DFT results

Compound  Method  Remark  Result
Cu/Ir(111) (single adatom, B step, triangular microfacet)  transition-state theory on PBEsol with r2SCAN+rVV10's prefactor  the same calculation in r2SCAN+rVV10 missed its lab check on barriers; only a scale, as the barrier is under 3 kT  rate constant k(400 °C) per path for terrace hops 1.2e+11 s⁻¹
a single Ru adatom at an A step (with a square microfacet), with Cu in every third site of its edge, of Ru(0001)  transition-state theory on PBEsol  the same calculation in r2SCAN+rVV10 missed its lab check on barriers; the added element's arrangement is assumed  rate constant k(25 °C) per path for terrace hops 0.0076 s⁻¹; rate constant k(100 °C) per path for terrace hops 6.7 s⁻¹; rate constant k(250 °C) per path for terrace hops 15000 s⁻¹; rate constant k(400 °C) per path for terrace hops 1.1e+06 s⁻¹
a single Rh adatom at a B step (with a triangular microfacet), with Al in every second site of its edge, of Rh(111)  transition-state theory on PBEsol  the same calculation in r2SCAN+rVV10 missed its lab check on barriers; the adatom is metastable, as it's lower once it enters or rearranges the surface; the added element's arrangement is assumed  rate constant k(25 °C) per path for terrace hops 1.5e+09 s⁻¹; rate constant k(100 °C) per path for terrace hops 6.3e+09 s⁻¹; rate constant k(250 °C) per path for terrace hops 3.4e+10 s⁻¹; rate constant k(400 °C) per path for terrace hops 8.6e+10 s⁻¹
isolated Cu adatom at an Si-alloyed A-type step edge on Cu(111) (Si in alternate edge sites)  transition-state theory on r2SCAN+rVV10  this method missed its lab check on barriers; the added element's arrangement is assumed  rate constant k(25 °C) per path for terrace hops 4.5e+10 s⁻¹; rate constant k(100 °C) per path for terrace hops 9.8e+10 s⁻¹
a single Au adatom at a close-packed step of Mo(110)  transition-state theory on PBEsol with r2SCAN+rVV10's prefactor  the same calculation in r2SCAN+rVV10 missed its lab check on barriers  rate constant k(25 °C) per path for terrace hops 1.3e+08 s⁻¹; rate constant k(100 °C) per path for terrace hops 7.6e+08 s⁻¹; rate constant k(250 °C) per path for terrace hops 5.5e+09 s⁻¹; rate constant k(400 °C) per path for terrace hops 1.6e+10 s⁻¹
single Cu adatom at a close-packed step of fcc Co(100)  transition-state theory on r2SCAN+rVV10 with RPBE's prefactor  this method missed its lab check on barriers  rate constant k(25 °C) per path for terrace hops 41000 s⁻¹; rate constant k(100 °C) per path for terrace hops 1.5e+06 s⁻¹; rate constant k(250 °C) per path for terrace hops 9.5e+07 s⁻¹; rate constant k(400 °C) per path for terrace hops 9.4e+08 s⁻¹